## MoOCl_ads → MoCl_ads + O_ads on silicon-terminated Mo5Si3(110)
RPBE//rev-vdW-DF2 results
remark: this method puts whole depositions too far uphill
reaction energy at infinite separation of the adsorbed species: -0.57 eV

## Al2LaPd2 (P4/nmm), cell and coordinates from the r²SCAN meta-GGA
LAK results
ballistic conductance per unit area across the (001) plane: 0.270 ×10¹⁵ S/m²
ballistic conductance per unit area across the (100) plane: 0.722 ×10¹⁵ S/m²
ballistic conductance per unit area across the (110) plane: 0.690 ×10¹⁵ S/m²
ballistic conductance per unit area across the (101) plane: 0.674 ×10¹⁵ S/m²
ballistic conductance per unit area across the (111) plane: 0.664 ×10¹⁵ S/m²

## Mg atom inserted into amorphous SiBCN containing 8% H, Fermi level in the centre of the gap
r²SCAN+rVV10 on r²SCAN geometries results
remark: not checked against measurements; the glass is a bond-switching model; no lower charge was tried; the guest binds to a flaw of the glass in some cells
ground-state charge state: 0.00 e

## the reaction CH2C(O)CHC(C)O* → CH2C(O)CHCO* + C* on Ru(10-11)
r²SCAN+rVV10//rev-vdW-DF2 results
remark: not checked against measurements
reaction energy at infinite separation of the adsorbed species: -1.03 eV

## amorphous Ga2O3, Ga atom (neighbours O at 1.90, 1.90, 1.92, 1.99 and 2.00 Å; nearest metal Ga at 2.84 Å; 3.65 Å from the defect) at an O vacancy (charge +1; the missing O was bonded to 3 Ga; nearest metals Ga at 1.7 Å, Ga at 2.1 Å, Ga at 2.4 Å, Ga at 2.6 Å and Ga at 3.3 Å)
LAK on r²SCAN geometries results
remark: a learned potential made the glass; this form is never the stable one in HSE06
s-channel spin population in the atom's projector augmented-wave sphere: 0.002 electrons
p-orbital spin population in the atom's PAW sphere: 0.002 electrons
d component of the site-projected spin magnetisation (PAW sphere): 0.001 electrons

## gas-phase reaction TaF5 + N2H4 → Ta(NH2NH)F4 + HF
r²SCAN-D4//ωB97X-D3(BJ) results
remark: the same calculation in ωB97M-V missed its lab check on activation energies; the saddle lies below the separated products
enthalpy barrier at 298 K with respect to the free reactants on the singlet potential energy surface: 1.1 kJ mol⁻¹

## Σ15 (5-12)[11-2] symmetric tilt grain boundary in rock-salt MgO
r²SCAN results
shortest Mg-Mg distance: 2.73 Å
minimum Mg–O interatomic distance: 1.84 Å
shortest O-O distance: 2.80 Å

## Si nitride Si-N bond cleavage by OH⁻ (SiF3-NHSiH3 cluster, aqueous phase), associative attack at 1 molar etchant, with 3 more water molecules included explicitly
ωB97M-V/SMD//B3LYP-D4 results
remark: this method missed its lab check; ωB97M-V's Si-N barriers are far below those from measured etch rates
largest free energy barrier at 25 °C measured from the reactants or any preceding minimum: 64.4 kJ mol⁻¹
per-bond log10 TST rate (rate in s⁻¹) for 1 M etchant at T = 25 °C: 1.5

## dissociative electron attachment to gas-phase Mo(OAc)3 forming OAc⁻ and Mo(OAc)2
B2GP-PLYP-D3(BJ)//ωB97X-D3(BJ) results
remark: not checked against measurements
thermochemical reaction threshold ΔE(0 K): 1.00 eV

## Al2Ca3Ge2 (Immm), crystal structure from r²SCAN, cell edges a, b, c in order of increasing length
GGA-PBEsol results
ballistic conductance per unit area across the (111) plane: 0.254 ×10¹⁵ S/m²

## C (Fd-3m), Al substitutional, charge 0, spin 1/2, about C3v symmetry, nucleus: C with 4 C at 1.53 to 1.55 Å, 2.34 Å from the atom with the most spin, mean of 3 alike
HSE results
smallest-magnitude principal component of the carbon-13 HFC tensor: 13.1 MHz
middle principal component of the carbon-13 HFC tensor (ordered by magnitude): 13.3 MHz
largest-magnitude principal value of the ¹³C hyperfine tensor: 31.9 MHz
core-polarization correction to the ¹³C Fermi-contact hyperfine coupling: -6.42 MHz

## a-SiO2 (4.1 OH/nm²), reaction O-H* + Hf(MeCp)2Me(OMe) → O-Hf(MeCp)2(OMe)* + CH4 (Hf(MeCp)2Me(OMe) = methoxo(methyl)bis(methylcyclopentadienyl)hafnium) at a full inhibitor layer of trimethoxy(propyl)silane (bound by Si(nPr)(OMe)3 + H* → SiC5H13O2* + CH4O; 2.8 per nm²), A = 1.45 nm², P = 10 Pa
transition-state theory on rev-vdW-DF2//r²SCAN+rVV10 results
remark: not checked against measurements; a structure isn't fully relaxed; from a constrained structure, not a true saddle; one patch of a glass that a learned potential made; the final products' energy is unknown; the slab has a lower form; with estimated vibrations
log10 of the net rate per site in s⁻¹ at 150 °C, ignoring competing reactions: -49.2
log10 of the net rate per site in s⁻¹ at 250 °C, ignoring competing reactions: -40.5
log10 of the net rate per site in s⁻¹ at 350 °C, ignoring competing reactions: -34.6

## the reaction Rh(C2H4)* → Rh* + C2H4* on Al/Rh-terminated RhAl(110)
harmonic transition-state theory on RPBE//rev-vdW-DF2 results
log10 of the forward rate constant in s⁻¹ at 200 °C: 3.2
log10 of the forward rate constant in s⁻¹ at 300 °C: 4.8
log10 of the forward rate constant in s⁻¹ at 400 °C: 5.8
log10 of the reverse rate coefficient in s⁻¹ per surface site at 300 °C, for unit coverages of the reacting species: 8.6

## zinc-blende Ge0.5Si0.5, Ba at the Ge position
G₀W₀@r²SCAN + r²SCAN relaxation energies results
remark: a charge may not be stable; not converged with the cell's size; not checked against measurements
(1−/2−) CTL above the VBM: 0.97 eV

## Ir (Fm-3m), pair formed by an off-center O_Ir substitutional defect and an interstitial N atom, 108 atoms in the defect-free supercell
RPBE on rescaled r²SCAN geometries results
remark: not checked against measurements; may include binding to the vacancy beside O; the interaction reaches far, so further shells and periodic images may matter
binding energy of the lowest-energy configuration found (positive = attractive): 0.815 eV

## V_O defect in amorphous In-Ga-Zn oxide, In/Ga/Zn = 1/3/2, mean of O bonded to 2 Ga and 2 Zn
r²SCAN results
remark: a learned potential made the glass; not checked against measurements
energy relative to the average O site, charge +2: -0.17 eV

## tetragonal (P42/nmc) phase of ZrO2 doped with Al on 6.25% of cation sites, with 1.56% of the O sites vacant for charge compensation, epitaxial constraint: polar phase (001), biaxial strain -1%, orientation of lowest energy for this phase, 1 SQS, Zr30Al2O63
r²SCAN+rVV10 results
remark: not checked against measurements
calculated energy band gap (counting any defect levels): 4.32 eV

## polar o-Hf0.5Zr0.5O2 with 6.25% of the cations replaced by Ti, fully relaxed (zero stress), one Hf15Zr15Ti2O64 SQS realization, single ferroelectric domain, Voigt axes 1 ∥ long lattice vector and 3 ∥ P counted from fluorite
HSE results
remark: not checked against measurements
second-order elastic constant C11: 289 GPa
second-order elastic constant C22: 392 GPa
second-order elastic constant C33: 387 GPa
second-order elastic constant C23: 117 GPa
second-order elastic constant C13: 68 GPa
second-order elastic constant C12: 102 GPa

## clean W(110), (dimethylamino)dimethyl(octyl)silane adsorbed, A = 1.48 nm² per cell
r²SCAN+rVV10 results
remark: crowded by its periodic images
nearest-neighbor distance from the molecule's N to surface W: 2.42 Å
relative lengthening of the molecule's most elongated Si-N bond upon adsorption: 6 %
net Bader charge of the adsorbed molecule: -0.20 e

## wurtzite AlN (P63mc), Bi on Al's site
r²SCAN with HSE06 band edges results
remark: spin-orbit coupling matters here, and is left out; a charge may not be stable; the host's gap may be too narrow
(0/1−) CTL above the VBM: 4.94 eV
(0/1−) CTL below the CBM: 0.66 eV
(1−/2−) CTL above the VBM: 5.15 eV
(1−/2−) CTL below the CBM: 0.44 eV

## rutile-structured TiO2 with Ti-site Si substitution (1 in 8 f.u.), film orientation: (001), biaxial strain: 0%, SG: C2/m, axes: ideal rutile cell, a ≤ b, T: 0 K, single domain, constant strain
LDA results
remark: the same calculation in r2SCAN+rVV10 missed its lab check; undoped rutile TiO2 comes out much too soft
ΔD/(ε0 ΔE) normal to the film between E = ±1 MV/cm: 118
induced polarization along the film normal at E = 1 MV/cm: 10.37 μC/cm2
energy-storage density W at 1 MV/cm normal to the film: 5.08 J/cm³

## CH3C(C)(CH3)NH2(ads) → CH3C(C)CH3(ads) + NH2(ads) on Mo(110)
RPBE//rev-vdW-DF2 results
remark: not checked against measurements
reaction energy at infinite separation of the adsorbed species: -0.59 eV

## clean Cu(111), tetrakis(dimethylamido)hafnium adsorbed on a full inhibitor layer of 2,2,6,6-tetramethyl-3,5-heptanedione (enol) (bound by Hthd → C11H19O2* + ½ H2; 1.3 per nm²), A = 1.48 nm² per cell
r²SCAN+rVV10 results
remark: the inhibitors move aside, over an unknown barrier
nearest-neighbor distance from the molecule's H to surface Cu: 2.25 Å
Δz of the precursor's Hf from the undisturbed layer's top heavy atom, positive above it: 0.6 Å
net Bader charge of the adsorbed molecule: -0.01 e

## gas-phase reaction Si(CH3)3(OCH3) + SiH(OSiH3)3 → Si(CH3)3(Si(OSiH3)3) + CH3OH, second reactant: a molecular model of a hydride; surface modeled: silica
ωB97M-V//ωB97X-D3(BJ) results
Eckart tunnelling correction κ for the highest-energy TS at 100 °C: 1
Eckart tunnelling correction κ for the highest-energy TS at 200 °C: 1
Eckart tunnelling correction κ for the highest-energy TS at 300 °C: 1
Eckart tunnelling correction κ for the highest-energy TS at 400 °C: 1

## HfO2 (polar orthorhombic Pca2₁) doped with Lu on 6.25% of the cation sublattice and charge-balanced by vacancies on 1.56% of O sites, cell relaxed to zero stress, single Hf30Lu2O63 SQS, all units switched together through Pbcm, oxygen penetrating the cation planes
LDA results
remark: the same calculation in r2SCAN+rVV10 missed its lab check; real films switch at far lower fields
ideal coercive field from the steepest point of the switching energy profile, forward: 19.7 MV/cm
backward intrinsic coercive field (maximum-slope estimate from the switching path): 18.7 MV/cm

## non-crystalline InGaZnO4, O atom (bonded to 1 In and 2 Ga; 2.38 Å from the defect) at an O vacancy (charge 0; the missing O was bonded to 2 Ga and 1 Zn; nearest metals Ga at 1.1 Å, Zn at 2.1 Å, Ga at 2.8 Å, Ga at 3.0 Å and Ga at 3.2 Å)
r²SCAN results
remark: such values missed their lab check; a learned potential made the glass
¹⁷O quadrupole coupling C_Q (eQV_zz/h): 5.29 MHz
quadrupole asymmetry parameter η: 0.67

## Li3Pb (Fm-3m), r2SCAN structure
r²SCAN with spin–orbit coupling + Boltzmann transport with a constant mean free path results
remark: not checked against measurements
[ρ(B) − ρ(0)]/ρ(0) (orbital, B ⊥ J, mean of three axes, Bλ = 100 T nm): 0.41 %
[ρ(B) − ρ(0)]/ρ(0) (orbital, B ⊥ J, mean of three axes, Bλ = 1000 T nm): 20 %
orbital magnetoresistance with field parallel to current (average of three axes, B times mean free path = 100 T nm): 0.37 %
orbital magnetoresistance with field parallel to current (average of three axes, B times mean free path = 1000 T nm): 13 %

## amorphous hydrogenated carbon (a-C:H) containing 36 at.% hydrogen (C96H54 model), one CO molecule
transition-state theory on r²SCAN+rVV10 results
remark: not checked against measurements; the glass is a bond-switching model; for the intact gas, which may also react with the glass; uncertain by an order of magnitude or more; a real film may be far more permeable; in some cells a lower path may be missing
dilute-gas permeability at 25 °C (log10 of the value in mol/(m s Pa), median of 5 cells): -44.3
dilute-gas permeability at 200 °C (log10 of the value in mol/(m s Pa), median of 5 cells): -33.7
dilute-gas permeability at 400 °C (log10 of the value in mol/(m s Pa), median of 5 cells): -28.2

## polar o-HfO2 with 6.25% of the cations replaced by Si, biaxially strained (-2%) (001) film, single Hf30Si2O64 SQS, coherent polarization reversal by exchange of the polar and nonpolar spacer layers
GGA-PBEsol results
remark: not checked against measurements
ferroelectric switching barrier: 54.8 meV per formula unit
total energy change on polarization reversal with the dopant configuration frozen: 0.0 meV per formula unit
½ΔP on switching, c-axis component: 50.9 μC/cm2

## c-Si, B substitutional neighboring a single vacancy, lowest formation energy configuration for each q
HSE results
remark: the spin is unsure
(0/1−) CTL above the VBM: 0.76 eV
∂(ε(0/-1) − E_VBM)/∂P: 11 meV/GPa
pressure coefficient of EC − ε(0/-1): -28 meV/GPa

## the reaction NiI2* → NiI* + I* on Ni(111)
harmonic transition-state theory on rev-vdW-DF2 results
remark: this method missed its lab check on barriers; the saddle has no imaginary mode on a rigid slab
log10 of the forward rate constant in s⁻¹ at 200 °C: 8.8
log10 of the forward rate constant in s⁻¹ at 300 °C: 9.4
log10 of the forward rate constant in s⁻¹ at 400 °C: 9.9
log10 of the reverse rate coefficient in s⁻¹ per surface site at 300 °C, for unit coverages of the reacting species: 11.6

## an intermediate of the gas-phase ligand exchange WOCl4 + AlH(CH3)2 → WH(O)Cl3 + Al(CH3)2Cl, singlet, with both the old and the new bonds
PBE0-D3(BJ)//ωB97X-D3(BJ) (ωB97X-V for some structures) results
remark: not checked against measurements
enthalpy relative to the separated reactants at 298 K: -102.1 kJ mol⁻¹